First-principles data

When Ti6GaSi (Pm-3) is calculated with PET-OMat-S (machine-learned potential), the lowest optical phonon frequency at Γ (imaginary shown as negative) is 145.9 cm^-1.
When Bi4Sb2Se3 (P-3m1, #164) is calculated with r2SCAN+D3(BJ), the lowest optical phonon frequency at Γ (imaginary shown as negative) is -35.69 cm^-1.
We ran HSE06 on In2CuO4 (I4/mmm) and found that its lowest optical phonon frequency at Γ (imaginary shown as negative) is -239.0 cm^-1.
When Pd3Au4 (I4/mmm, #139) is calculated with r2SCAN, the lowest optical phonon frequency at Γ (imaginary shown as negative) is 38.86 cm^-1.
When Al2SrC2 (P-3m1, #164) is calculated with PBEsol, the lowest optical phonon frequency at Γ (imaginary shown as negative) is 143.6 cm^-1, the average high-frequency dielectric constant is 10.28 and the long-wavelength refractive index n∞ averaged over polarisation directions is 3.206.
When TiHf2S5Se (Cm, #8) (uniaxially strained by +4.5% along [100], zero transverse strain) is calculated with rVV10, the lowest optical phonon frequency at Γ (imaginary shown as negative) is -101.2 cm^-1.
We ran PBEsol on Zr2CoNi (P21/m) (-0.5% biaxial strain in the (001) plane) and found that its lowest optical phonon frequency at Γ (imaginary shown as negative) is 92.42 cm^-1.
When NaCuInGaTe4 (I-4) is calculated with r2SCAN, the lowest optical phonon frequency at Γ (imaginary shown as negative) is 37.05 cm^-1.
We ran r2SCAN on Ag4PdY (R3m, #160) and found that its lowest optical phonon frequency at Γ (imaginary shown as negative) is 41.22 cm^-1.
When Ga2Fe2YC (P4/mmm, #123) ((001) biaxial strain, ε = +1.5%) is calculated with PET-OMat-S (machine-learned potential), the lowest optical phonon frequency at Γ (imaginary shown as negative) is 151.9 cm^-1.
We ran PBEsol on Au3Hf2Mg (P4/mmm, #123) (P = 10 GPa) and found that its lowest optical phonon frequency at Γ (imaginary shown as negative) is 63.83 cm^-1.
When HgMgS2 (R-3m, #166) (under biaxial strain of +1% in the (0001) plane, other dimensions fixed) is calculated with PBEsol, the lowest optical phonon frequency at Γ (imaginary shown as negative) is 83.44 cm^-1, the average high-frequency dielectric constant is 5.944, the long-wavelength refractive index n∞ averaged over polarisation directions is 2.438 and the optical birefringence (extraordinary minus ordinary) is 0.895.